With r2SCAN, we obtain for the (0001) surface of Cu6Ge (R-3) a γ_surf of 1.3 J/m2.
Calculations on an InCa2N(001) slab (Cmcm) with r2SCAN yield a γ_surf of 0.7 J/m2.
With r2SCAN, we obtain for a CdCu2SiTe2S2(100) slab (C2) (remark: may be polar) a γ_surf of 0.8 J/m2.
Calculations on an In4CdSb4S(010) slab (Cm) with r²SCAN+rVV10 yield a γ_surf of 0.5 J/m2.